Na2PdTeSe (#44); vdW-DF-cx; ρ: 4.82 g cm⁻³; E_compound − E_competing phases: 76 meV/atom
Ba3BiN6 (#200); r²SCAN; magnetic moment per atom: 0.00 Bohr magnetons per atom
PrNiGe (#62); r²SCAN (remark: 4f moments left out); magnetic moment per atom: 0.00 Bohr magnetons per atom
Li2MgSnTe4 (#82), (112) slab; r²SCAN+rVV10; surface energy γ: 0.48 J/m^2
ScZrP2 (#123); r²SCAN; ρ: 4.43 g cm⁻³; E_compound − E_competing phases: 7 meV/atom; cohesive energy: 5.75 eV atom⁻¹; DOS at the Fermi level: 0.33 per eV per atom
BiSnSe2 (#123), (113) slab; r²SCAN+rVV10; surface energy γ: 0.21 J/m^2
Na2NiBeGa4As3 (R3m); r²SCAN; ρ: 4.90 g cm⁻³; E_compound − E_competing phases: 27 meV/atom; cohesive energy: 3.21 eV atom⁻¹; DOS at the Fermi level: 0.08 per eV per atom
ZnTiWO6 (#1); HSE06; enthalpy of formation: -2.31 eV atom⁻¹
AgAl3As2Se2 (P-4m2); HSE06; BTE-calculated a-axis lattice thermal conductivity κL at T = 300 K at the HSE06 level: 4.17 W/(m·K); κL along b at 300 K (BTE, HSE06): 4.17 W/(m·K); HSE06 κph(300 K) along the crystallographic c axis from the Peierls–Boltzmann equation: 1.33 W/(m·K); phonon mean free path at which the normalized cumulative κL reaches 0.5 (BTE with HSE06, T = 300 K): 17.5 nm; isotropic average of κl at 300 K in the absence of isotopic disorder (HSE06 Boltzmann transport calculation): 3.25 W/(m·K); proportion of heat-carrying phonon scattering due to 4-phonon interactions at 300 K (Peierls-Boltzmann equation, HSE06 hybrid functional): 21.0 %
NaLiTlBi (#216); HSE06 (remark: without spin-orbit coupling); calculated band gap: 0.26 eV
Ni4VO4(PO4)F2 (P21/c); r²SCAN; incompressibility: 124 GPa
defect chalcopyrite HgGa2Se4 (I-4); r²SCAN+rVV10; ρ: 6.10 g cm⁻³; E_compound − E_competing phases: -28 meV/atom; cohesive energy: 3.11 eV atom⁻¹; vs lab value: density = 6.18 g/cm³ (defect chalcopyrite)
Li5Ca2Mg5C6P6 (P3m1); r²SCAN; E_compound − E_competing phases: 35 meV/atom; DOS at the Fermi level: 0.09 per eV per atom
CrVO4-type TiSiO4; HSE06; enthalpy of formation: -2.91 eV atom⁻¹
Si5C2N4 (Cm), (001) surface; r²SCAN (remark: may be polar); surface energy γ: 3.21 J/m^2
Sn2TeSe (Pmc21), temperature: 600, bands: hse06, carriers: electrons, doping: 19; r²SCAN's bands fitted to HSE06's (with spin-orbit coupling); band-gap energy of the bands employed, from HSE06 with spin-orbit coupling (SOC): 0.70 eV
SrYTi2O6 (#31); r²SCAN; incompressibility: 192 GPa
ZnBe2O3 (#44); r²SCAN; magnetic moment per atom: 0.00 Bohr magnetons per atom
TiO2-II (#60); HSE06 (remark: without LO-TO splitting); highest phonon wavenumber at q = 0 (without LO–TO splitting): 841 cm-1; vs lab value: TiO2 (rutile, P42/mnm): highest zone-centre phonon = 826 cm⁻¹ (single crystal, B2g mode)
orthorhombic Y3Ge5; r²SCAN; mean atomic volume: 21.5 Å³ per atom
Li8Mg3CdSi4Te16 (#81), (111) slab; r²SCAN; surface energy γ: 0.34 J/m^2
NaW2SbO8 (#2); r²SCAN+rVV10; ρ: 6.59 g cm⁻³; cohesive energy: 5.76 eV atom⁻¹
WMoTe4 (#51), temperature: 600, bands: hse06, carriers: holes, doping: 19; phonons at Γ and the response to a field (r²SCAN); static dielectric constant εs (AMSET input): 14.8; effective polar phonon energy: 29 meV
NaLiAg6Ni2Pd2O12 (#146), temperature: 600, bands: hse06, doping: 19; r²SCAN's bands fitted to HSE06's (with spin-orbit coupling); HSE06+SOC band gap of the bands used (negative for band overlap): 1.58 eV